Simulation summary

Within r²SCAN+rVV10, a 4-atom Mo cluster on the bare α-MoO3(010) surface (most stable cluster geometry obtained, surface reaction not included) (remark: this method missed its lab check; an atom lies within the surface; includes a change of depth between the clusters; a larger cell may hold a lower, longer shape; the program warned about an electronic state) is found to have an energy required to break up into separate 2- and 2-atom clusters on the surface of -0.88 eV. a supported Pd_4 cluster on θ-TaN(0001) terminated by a complete NH layer at the next N positions (most stable cluster geometry obtained, surface reaction not included) was studied in GGA-PBEsol (remark: the same calculation in r2SCAN+rVV10 missed its lab check; rests on an intact structure that is metastable against reacting with the surface; an idealized termination), where its energy required to break up into separate 2- and 2-atom clusters on the surface equals 2.59 eV.